Calculated properties

According to r²SCAN, interstitial Si near the interface of HfO2/SiO2 on Si(001) (2.5 Å into the amorphous HfO2 from interface 2, the first interface of SiO2 with HfO2, bonded to 1 Hf + 3 O at charge +2, bonded to 1 Hf + 3 O at charge 0) (remark: one site in one model; includes a wider rearrangement of the stack; not converged with the cell's size; the same calculation in HSE06 missed its lab check) has an effective correlation energy U (negative for negative-U behavior), charge state +1 of -0.46 eV.

According to rev-vdW-DF2, the band of the bend of OH bonded to Si (mixed with the Si-O stretch of OH bonded to Si; motion of the slab's own bonds; 3 modes per cell) at the reacting site before the step O-H* + Hf(OiPr)4 → O-Hf(OiPr)3* + iPrOH on α-cristobalite SiO2(101) with 4.9 single silanols per nm² (1.6 nm² cell) (remark: not checked against measurements) has an IR intensity per cell from the dynamic dipole normal to the surface of 40 km/mol.

According to HSE06-D3(BJ)//r2SCAN+rVV10, the ligand transfer F* + AlCl3 → Cl* + AlFCl2, which hands Cl to a top Hf atom (originally bonded to 5 F and 3 O) on F-terminated m-HfO2(-111) (18.3 F nm⁻²) (cell area 1.31 nm²) (remark: not checked against measurements; other bonds change too; the starting site has a lower form; the surface is metastable, as it has a lower form) has a reaction energy from the most strongly bound state found to the separated products of 2.01 eV.

According to LDA on r2SCAN+rVV10 geometries, an orthorhombic (Pca2_1) Hf0.5Zr0.5O2(001) ferroelectric capacitor with Ti-terminated TiN(111) electrodes at zero bias (8 cation planes thick, ordered alloy, rock-salt TiN strained to fit the film, abrupt single-domain model, polarization counted from cubic fluorite, with Ta in place of the metal of the electrode's first plane at its top interface) (remark: not checked against measurements) has an average electron barrier of the two contacts, poled up minus poled down of 0.36 eV and an energy of the up-polarized state relative to the down-polarized state of -0.10 J m⁻².

At the r2SCAN+rVV10 level, a Se vacancy with added Cl close to the interface between amorphous HfO2 and the underlying monolayer WSe2 (1.6 Å from interface 1 in monolayer WSe2) (remark: one site in one model; one charge is only metastable; its depth differs with its charge; the same calculation in HSE06 missed its lab check) shows a Fermi level at the -2/-3 charge-state crossover, relative to the monolayer WSe2 VBM of 1.54 eV.

According to r²SCAN, an O atom (bonded to 1 In and 2 Ga; 3.31 Å from the defect) at interstitial H (charge +1; as a hydroxyl; nearest metals Ga at 2.5 Å, In at 2.6 Å, Zn at 2.7 Å, In at 2.8 Å and Ga at 2.8 Å) in amorphous indium gallium zinc oxide with an atomic ratio of In:Ga:Zn = 2:3:1 (remark: not checked against measurements; a learned potential made the glass; without the cell's charged background, about 0.2 eV higher per unit of positive charge; with the core hole its sign may differ) has an initial-state O 1s core-level binding energy shift relative to the O average in the defect-free film of 0.21 eV and a ΔEB(O 1s, initial state) with respect to the same site in the defect-free cell of -0.04 eV.

At the HSE06 level, La on Al's site next to Y on Al's site in alpha-Al2O3 [R-3c] (charge +2, spin 1, about C1 symmetry) shows a total spin population on the Al atoms of -0.03 electrons, a total spin population on the La atoms of 0.05 electrons, a total spin population on the O atoms of 1.99 electrons and a total spin population on the Y atoms of -0.01 electrons.

At the r²SCAN level, an In atom (with a share of the trapped electrons; neighbours O at 2.13, 2.13 and 2.18 Å; nearest metal Ga at 2.60 Å; 2.73 Å from the defect) at interstitial H (charge -1; as a hydroxyl; nearest metals In at 2.7 Å, In at 2.7 Å, In at 2.7 Å, In at 2.8 Å and Ga at 3.1 Å) in amorphous indium gallium zinc oxide with an atomic ratio of In:Ga:Zn = 3:1:1 (remark: a learned potential made the glass; metals trap two of the electrons, and in HSE06 such forms are almost never as stable as charge +1; includes a lasting rearrangement of the glass) shows a change in s-orbital occupation in the atomic sphere relative to the same atom in the defect-free structure of 0.16.

According to RPBE on r2SCAN geometries, vacancy-mediated Zr diffusion in hexagonal niobium disilicide [P6_222] (replacing niobium, with a niobium-site vacancy as its partner) (remark: not checked against measurements) has a binding energy of the solute–vacancy pair (positive values mean binding) of 0.12 eV.

According to r²SCAN, Y on Pt's site at the coherent twin boundary on (111) in Pt [Fm-3m] (remark: not checked against measurements) has a segregation energy at the site closest to the fault plane (negative = bound) of -0.093 eV and a segregation energy at the lowest-energy site near the fault (negative = bound) of -0.181 eV.

According to HSE06 + transition-state theory with a kT/h prefactor, V_N near the SiO2/GaN interface on the polar faces of GaN (3.9 Å into the GaN from interface 1, the Ga face, (0001), of GaN against SiO2, total charge +1, reaction: the N vacancy + H2 → 2 H on its cations) (remark: one path at one site in one model; the H2 is bound to the site; the products have a lower arrangement; not checked against measurements) has a zero-point-corrected log10 of the reverse reaction rate in s⁻¹ at 125 °C of -11.3 and a zero-point-corrected log10 of the reverse reaction rate in s⁻¹ at 400 °C of -1.2.

According to RPBE, a single carbon atom on the (100) face of iron has a shortest distance to an Fe atom at the most stable adsorption site of 1.95 Å, an adsorption height at the most stable site, measured from the clean surface's topmost atom of 0.44 Å, a QTAIM (Bader) charge at the minimum-energy site of -1.16 e and an adatom spin moment magnitude (Hirshfeld) at the preferred adsorption site of 0.16 Bohr magnetons.

According to RPBE + harmonic transition-state theory on rescaled r2SCAN geometries and vibrations, S migration by the interstitial mechanism in VSi2 [P6222] (on the way S takes a site of Si and pushes that atom out, in the fastest direction, within the (001) plane) (remark: not checked against measurements; an unconverged hop may be higher; most of the impurity would be trapped at vacancies, so a measured diffusivity would be lower; reaching this path from the most stable site may cost more) has a log₁₀[D(100 °C)/(m² s⁻¹)] of -10.3, a log₁₀[D(400 °C)/(m² s⁻¹)] of -8.7, a log₁₀[D(800 °C)/(m² s⁻¹)] of -8.0, an Arrhenius activation energy Ea of diffusion at 400 °C of 0.26 eV and a log10 D0 (D0 in m²/s, T = 400 °C) of -6.7.

According to r2SCAN+rVV10, the polar Pca2₁ phase of HfO2 with 6.25 cat.% Nd and compensating vacancies on 1.56% of O sites (-2% biaxial strain relative to the polar phase's (111) plane, lowest-energy orientation for this phase, one Hf30Nd2O63 SQS cell) (remark: not checked against measurements) has a shortest lattice parameter of the pseudocubic cell of 5.026 Å, an intermediate pseudocubic lattice constant of 5.061 Å and a longest edge of the pseudocubic cell of 5.212 Å.

According to PBEsol ΔSCF on r2SCAN geometries, As(Ge)-Sb(Ge) in diamond-cubic germanium [Fd-3m] (at the measured lattice, charge 0, atom: Sb with 3 Ge at 2.62 to 2.63 Å, part of the defect) (remark: such values missed their lab check, which had only other elements; one k-point can split like atoms by about 0.3 eV) has a Sb 3d core-level shift with respect to Sb_Ge in the +1 charge state of -0.83 eV.

At the B3LYP-D4/C-PCM with no outer waters level, the [Au(C3H4N2)2(H2O)2]³⁺ complex in water (square planar, singlet, ligand bound by 2 ring N, protonated at ring N ×2; ligand, in any protonation state: imidazole) shows a bond distance between the gold centre and the N donor in the ligand ring of 1.978 Å and a r(Au–O_water) of 2.056 Å.

At the r²SCAN level, Ru-site Sn in amorphous Ru46W28N26 (mean of the per-site values) (remark: not checked against measurements; a learned potential made the glass; some hops end in hardly any well; only 1 site gave a value; sites were chosen for an easy hop of the host's atom) shows a jump barrier into an adjacent ruthenium vacancy of 0.09 eV and a difference in vacancy-mediated diffusion activation energy from Ru self-diffusion, taken as barrier difference less vacancy binding energy of -1.77 eV.

According to HSE06 on r2SCAN geometries, an O atom (bonded to 2 In and 2 Zn; 2.74 Å from the defect) at an O vacancy holding one H (charge -1; as H on metal; the missing O was bonded to 4 Zn; nearest metals Zn at 1.8 Å, Zn at 1.8 Å, Zn at 2.0 Å, Zn at 2.1 Å and Zn at 2.9 Å) in amorphous In-Zn oxide (In:Zn = 1:2) (remark: such values missed their lab check; a learned potential made the glass; it may ionize in a larger cell; metals trap two of the electrons, and in HSE06 such forms are almost never as stable as charge +1) has a NQCC C_Q for ¹⁷O of 1.08 MHz.

According to ωB97X-D3(BJ), the transition state of the gas-phase oxidative addition Rh(EtCp) + HF → RhH(EtCp)F (triplet channel) has a modulus of the imaginary frequency ω‡ of 987 cm⁻¹, a Hirshfeld group charge Q of the atoms originating from the first reactant of 0.24 e and an integrated spin density on the atoms of reactant 1 of 1.86.

According to LAK on r2SCAN geometries, an O atom (bonded to 1 In, 1 Ga and 1 Zn; 3.85 Å from the defect) at interstitial H (charge -1; as a hydroxyl; nearest metals Zn at 2.4 Å, Ga at 2.4 Å, Ga at 2.6 Å, Ga at 2.8 Å and Zn at 3.1 Å) in amorphous indium gallium zinc oxide with an atomic ratio of In:Ga:Zn = 1:3:6 (remark: such values missed their lab check; a learned potential made the glass; metals trap two of the electrons, and in HSE06 such forms are almost never as stable as charge +1) has a NQCC C_Q for ¹⁷O of 4.27 MHz.

According to CCSD(T)//ωB97X-D3(BJ), the gas-phase dissociative ionization e⁻ + AsCl2(OtBu) → AsCl(OtBu)⁺ + Cl + 2 e⁻ (remark: not checked against measurements) has a reaction threshold energy from thermochemistry at 0 K of 10.69 eV.

According to r2SCAN+rVV10, m-phase Hf0.5Zr0.5O2 (P21/c) containing aluminum at 6.25% and tantalum at 6.25% of all cations (0% biaxial strain relative to the polar phase's (001) plane, lowest-energy orientation for this phase, one Hf14Zr14Al2Ta2O64 SQS cell) (remark: not checked against measurements) has an energy difference from the polar Pca2_1 film, E − E_film(Pca2_1) of -23.2 meV per formula unit.

At the binary-encounter-Bethe (BEB) theory on G0W0 levels//ωB97X-D3(BJ) level, gaseous AlH(iBu) (name: hydrido(isobutyl)aluminium) (remark: not checked against measurements) shows an energy of the electron-impact ionisation cross-section maximum of 65 eV.

According to a mean-field microkinetic model on optB88-vdW//rev-vdW-DF2 (worse than guessing on published processes), thermal ALD of ruthenium on a Ru(0001) surface from Ru(hfac)2(CO)2 (hfac = hexafluoroacetylacetonate) followed by HCOOH (doses: 10 Pa for 2 s then 100 Pa for 10 s, with 5 s purges, hfac: hexafluoroacetylacetonate) (remark: this model missed its lab check; the model has no sink for the precursor's carbon, so any that stays limits growth; self-limited growth, with solid C favoured) has a net Ru deposition per ALD cycle at 300 °C of 0.94 atoms/nm².

At the optB88-vdW//rev-vdW-DF2 level, (CH3)3CNH2(ads) → CH3C(CH2)(CH3)NH2(ads) + H(ads) on Mo(110) at a (CH3)3CN precoverage of 2.9 nm⁻² (A = 1.75 nm²) (remark: the same calculation in rev-vdW-DF2 missed its lab check on clean surfaces' barriers) shows a reaction barrier measured from the adsorbed reactant of 0.91 eV and an Ea,app (from the gas-phase reactant) of 0.33 eV.

According to r²SCAN, an O atom (bonded to 4 Zn; 3.67 Å from the defect) at an O vacancy (charge +2; the missing O was bonded to 1 Ga and 2 Zn; nearest metals Zn at 2.1 Å, Zn at 2.3 Å, Ga at 2.9 Å, Zn at 3.1 Å and Zn at 3.2 Å) in amorphous In-Ga-Zn oxide (In:Ga:Zn = 1:1:4) (remark: not checked against measurements; a learned potential made the glass; without the cell's charged background, about 0.2 eV higher per unit of positive charge; with the core hole its sign may differ) has an initial-state O 1s core-level binding energy shift relative to the O average in the defect-free film of 0.48 eV and a ΔEB(O 1s, initial state) with respect to the same site in the defect-free cell of 0.27 eV.

At the optB88-vdW//rev-vdW-DF2 level, the reaction Al(iPr-amd)I2* → Al(iPr-amd)I* + I* on Al/Cu-terminated η2-CuAl(001) (axes b < c < a) (iPr-amd: N,N'-diisopropylacetamidinate) (remark: this method puts whole depositions too far uphill) shows an energy change of the surface reaction, each species adsorbed on its own of -0.55 eV.

According to rev-vdW-DF2, a bilayer of HfSSe (Se-Hf-S from the bottom) on HfS2 in AbC AbC stacking (sites lettered from the bottom, anions in capitals, strained to a common lattice) (remark: not checked against measurements; sensitive to the choice of valence shells) has an interlayer separation measured between the facing planes of atoms of 2.986 Å.

At the r²SCAN level, an O atom (bonded to 3 Ga; 2.65 Å from the defect) at an O vacancy with one H 2.9 Å away (charge -1; as H on metal; the missing O was bonded to 3 Ga; the metals nearest to the vacant site are Ga at 1.5 Å, Ga at 1.6 Å, Ga at 2.1 Å, Ga at 3.1 Å and Ga at 3.5 Å) in amorphous Ga-Zn oxide (Ga:Zn = 5:1) (remark: such values missed their lab check; a learned potential made the glass; metals trap two of the electrons) shows a NQCC C_Q for ¹⁷O of 6.35 MHz and an asymmetry parameter η of the electric field gradient tensor of 0.30.

At the r²SCAN level, the oxygen vacancy near the interface between Al2O3 and In-terminated InP(001) (5.8 Å into the amorphous Al2O3 from interface 2, the lower cation-terminated (001) face of InP against Al2O3, at a site bonded to 3 Al, Fermi level at the VBM of InP, against O2 molecules) (remark: one site in one model; a nearby site is lower; a lower state of another sort isn't counted; not converged with the cell's size; a lower structure may be missing; not checked against measurements) shows a formation energy of the +2 charge state of 5.11 eV.

At the B2GP-PLYP-D3(BJ)//ωB97X-D3(BJ) level, the gas-phase dissociative ionization e⁻ + La(NH2)(OEt)2 → La(NH2)(OEt)⁺ + OEt + 2 e⁻ (remark: not checked against measurements; a structure keeps a stray imaginary mode) shows a reaction threshold energy from thermochemistry at 0 K of 9.45 eV.

At the r2SCAN+rVV10 level, layered hexagonal (held flat) GaN with Mg on 16.7% of the cation sites and Ti on 16.7% of the cation sites (clamped to the wurtzite phase's (0001) plane at 0% biaxial strain, one quasi-random Ga32Mg8Ti8N48 cell) shows an average Bader charge of Ga of 1.69 e, an average Bader charge of Mg of 1.70 e, an average Bader charge of Ti of 2.04 e and an average Bader charge of N of -1.75 e.